AgGaSi2As4 (I-4) by r²SCAN+rVV10 => mean atomic volume 22 Å^3/atom